aqueous conversion of [Mn(NH3)2(H2O)4]²⁺ (octahedral, sextet) to [Mn(NH3)2(H2O)3]²⁺ (trigonal bipyramidal, sextet), balanced by liquid water by PBE0-D3(BJ)/SMD//B3LYP-D4 with no outer waters (remark: not checked against measurements) → ΔG⦵ at 25 °C 11.0 kJ mol⁻¹
aqueous conversion of [InF3(OH)(H2O)2]⁻ (octahedral, singlet) to [InF3(OH)]⁻ (tetrahedral, singlet), balanced by liquid water by ωB97M-V/SMD//B3LYP-D4 with no outer waters (remark: not checked against measurements) → ΔG⦵ at 25 °C 7.6 kJ mol⁻¹
aqueous conversion of [Cu(C2H2N3)(H2O)] (linear, singlet, ligand bound by 1 ring N) to [Cu(C2H3N3)(OH)] (linear, singlet, ligand bound by 1 ring N, protonated at ring N), balanced by liquid water; ligand, in any protonation state: 1,2,3-triazole by LC-ωPBE-D3(BJ)/SMD//B3LYP-D4 with no outer waters (remark: not checked against measurements) → ΔG⦵ at 25 °C 0.8 kJ mol⁻¹
aqueous conversion of [In(C3H5NO2S)(H2O)4]⁺ (octahedral, singlet, ligand bound by 1 amine N and 1 thiol S) to [In(C3H5NO2S)(H2O)3]⁺ (octahedral, singlet, ligand bound by 1 amine N, 1 carboxyl O and 1 thiol S), balanced by liquid water; ligand, in any protonation state: L-cysteinate by ωB97M-V/SMD//B3LYP-D4 with 12 explicit outer waters and a learned potential's vibrations (remark: not checked against measurements; unsure by about 10 kJ/mol) → ΔG⦵ at 25 °C 20.0 kJ mol⁻¹
aqueous conversion of [Zn(C2H8N2)(OH)(H2O)3]⁺ (octahedral, singlet, ligand bound by 2 amine N) to [Zn(C2H8N2)(OH)(H2O)]⁺ (tetrahedral, singlet, ligand bound by 2 amine N), balanced by liquid water; ligand, in any protonation state: ethylenediamine by ωB97M-V/SMD//B3LYP-D4 with 12 explicit outer waters and a learned potential's vibrations (remark: not checked against measurements; unsure by about 10 kJ/mol) → ΔG⦵ at 25 °C 5.0 kJ mol⁻¹
aqueous conversion of H3P2O7⁻ (singlet, protonated at phosphoryl O ×3) to H3P2O7⁻ (singlet, closed by a hydrogen bond from an acidic OH to another of its oxygens, protonated at phosphoryl O ×3), ligand, in any protonation state: pyrophosphate by LC-ωPBE-D3(BJ)/SMD//B3LYP-D4 with no outer waters (remark: not checked against measurements) → ΔG⦵ at 25 °C -12.9 kJ mol⁻¹
aqueous conversion of [Cu(HS)(H2O)] (linear, singlet) to [Cu(HS)(H2O)2] (T-shaped, singlet), balanced by liquid water; ligand, in any protonation state: sulfide by ωB97M-V/SMD//B3LYP-D4 with 12 explicit outer waters and a learned potential's vibrations (remark: not checked against measurements; unsure by about 10 kJ/mol) → ΔG⦵ at 25 °C 22.0 kJ mol⁻¹
aqueous conversion of [VO2(C3H2O4)(H2O)]⁻ (distorted trigonal bipyramidal, singlet, ligand bound by 2 carboxyl O) to [VO2(C3H3O4)(OH)]⁻ (tetrahedral, singlet, ligand bound by 1 carboxyl O, protonated at carboxyl O), balanced by liquid water; ligand, in any protonation state: malonate by ωB97M-V/SMD//B3LYP-D4 with no outer waters (remark: not checked against measurements) → ΔG⦵ at 25 °C -0.2 kJ mol⁻¹